Crystal & Symmetry & Functional & Result \\
\hline
NaNiUSe$_{3}$ & Cmcm & r2SCAN & resistivity–mean free path product along the worst axis 780 ×10⁻¹⁶ Ω m²; transport spin polarization P$_{t}$ 100 % \\
Pd$_{2}$CuAg & R3m & r2SCAN & resistivity–mean free path product along the worst axis 14.7 ×10⁻¹⁶ Ω m² \\
AgAsSe & Pnma & r2SCAN+rVV10 & resistivity–mean free path product along the worst axis 539 ×10⁻¹⁶ Ω m² \\
MgRh$_{4}$Ge$_{6}$ & I-42m & r2SCAN & resistivity–mean free path product along the worst axis 98.4 ×10⁻¹⁶ Ω m² \\
Sr$_{3}$LaMn$_{4}$O$_{12}$ & P-42m & r2SCAN+U & resistivity–mean free path product along the worst axis 48.9 ×10⁻¹⁶ Ω m²; transport spin polarization P$_{t}$ 100 % \\
Mg$_{2}$AgGa$_{5}$ & I4/mmm & r2SCAN & resistivity–mean free path product along the worst axis 9.21 ×10⁻¹⁶ Ω m² \\
Sc$_{4}$GeSe$_{3}$ & I4/mmm & r2SCAN & resistivity–mean free path product along the worst axis 22.1 ×10⁻¹⁶ Ω m² \\
La$_{12}$Co$_{2}$Ir$_{5}$ & C2/m & r2SCAN & resistivity–mean free path product along the worst axis 35.9 ×10⁻¹⁶ Ω m² \\
Y$_{2}$Pt$_{4}$Ga$_{3}$Si & P-4m2 & r2SCAN & resistivity–mean free path product along the worst axis 75.0 ×10⁻¹⁶ Ω m² \\
Ba2Zn4Sn3Ge & P-4m2 & r2SCAN & resistivity–mean free path product along the worst axis 62.3 ×10⁻¹⁶ Ω m² \\
Cu$_{6}$Zn$_{5}$Al & Cmmm & r2SCAN & resistivity–mean free path product along the worst axis 8.85 ×10⁻¹⁶ Ω m² \\
Sc$_{4}$Pt$_{5}$Zn & P4/mmm & r2SCAN & resistivity–mean free path product along the worst axis 12.3 ×10⁻¹⁶ Ω m² \\
InGa2Sn & P4/mmm & r2SCAN & resistivity–mean free path product along the worst axis 7.12 ×10⁻¹⁶ Ω m² \\
Mg3Zn7Ga2 & R-3m & r2SCAN & resistivity–mean free path product along the worst axis 13.8 ×10⁻¹⁶ Ω m² \\
Nb$_{3}$Se$_{4}$S$_{2}$ & P3m1 & r2SCAN+rVV10 & resistivity–mean free path product along the worst axis 130 ×10⁻¹⁶ Ω m²; transport spin polarization P$_{t}$ 32 % \\
Ca$_{6}$MgPd$_{2}$ & Immm & r2SCAN & resistivity–mean free path product along the worst axis 29.9 ×10⁻¹⁶ Ω m² \\
Bi$_{3}$S$_{4}$ & C2/m & r2SCAN+rVV10 & resistivity–mean free path product along the worst axis 115 ×10⁻¹⁶ Ω m² \\
BiSb$_{2}$As & R3m & r2SCAN+rVV10 & resistivity–mean free path product along the worst axis 81.2 ×10⁻¹⁶ Ω m² \\
Sr$_{2}$GaSn & P2$_{1}$/m & r2SCAN & resistivity–mean free path product along the worst axis 116 ×10⁻¹⁶ Ω m² \\
Ba3Cu2Ga9 & Immm & r2SCAN & resistivity–mean free path product along the worst axis 32.5 ×10⁻¹⁶ Ω m² \\
HfPt & Pnma & r2SCAN & resistivity–mean free path product along the worst axis 19.5 ×10⁻¹⁶ Ω m² \\
YIr$_{3}$P & I4mm & r2SCAN & resistivity–mean free path product along the worst axis 25.8 ×10⁻¹⁶ Ω m² \\
La$_{2}$BiSb & R-3m & r2SCAN+rVV10 & resistivity–mean free path product along the worst axis 205 ×10⁻¹⁶ Ω m² \\
Mn$_{5}$PdPt$_{6}$ & Immm & r2SCAN & resistivity–mean free path product along the worst axis 31.8 ×10⁻¹⁶ Ω m² \\